* BaZnO2 (barium zincate) (P3221, no. 154): HSE06 theoretical band-gap energy 3.98 eV
* sodium gold telluride NaAuTe (Pnma, no. 62): r2SCAN, of the electrons alone, at long wavelengths optical birefringence 0.604, n 2.646
* In2TeSe (R-3m, no. 166): PBE volume 28.5 Å³ per atom
* holmium copper sulfide HoCu3S3 (R-3, no. 148), temperature: 300: r2SCAN+rVV10 lattice contribution to the thermal conductivity at 300 K, maximized over direction (Boltzmann equation, r2SCAN functional) 1.54 W/(m·K), lattice contribution to the thermal conductivity at 300 K (directional average, single isotope per element, r2SCAN + BTE) 1.48 W/(m·K), 4-phonon to total scattering rate ratio for heat-carrying modes (phonon BTE, r2SCAN, 300 K) 28 %, phonon mean free path at which the normalized cumulative κL reaches 0.5 (BTE with r2SCAN, T = 300 K) 18.5 nm
* sodium barium phosphide NaBaP (P4/nmm, no. 129): r²SCAN high-frequency relative permittivity 7.65, lowest zone-center optical phonon frequency 69 cm^-1, maximum zone-center phonon frequency with LO-TO splitting 261 cm^-1, average frequency ω_avg of the polar lattice vibrations 120 cm^-1
* intermetallic LiCu2Sn (P63/mmc, no. 194): r2SCAN+rVV10 theoretical band-gap energy 0.00 eV
* PtS2Cl6 (P-1, no. 2): r2SCAN+D4 magnetization M 0.00 Bohr magnetons per atom
* lithium strontium calcium arsenide Li4Sr3CaAs4 (P63mc, no. 186): r2SCAN+rVV10 ρ_calc 3.84 g cm⁻³, energy relative to the most stable decomposition products 15 meV per atom, cohesion energy 3.44 eV per atom
* BiCl3 (bismuth trichloride) (P63/m, no. 176): optB86b-vdW heat of formation -1.16 eV per atom; vs expt.: BiCl3 (phase not stated): formation enthalpy = -0.982 eV/atom (298 K)
* potassium indium iodide KInI2 (P4/mmm, no. 123): r²SCAN ρ_calc 4.40 g cm⁻³, cohesion energy 2.50 eV per atom
* potassium vanadium molybdenum oxide KVMoO6 (Cm, no. 8): HSE06 theoretical minimum direct energy gap 4.31 eV
* HgZn3Ge2S8 (C2, no. 5): r²SCAN theoretical Kane energy EP of the lowest direct interband transition 4.85 eV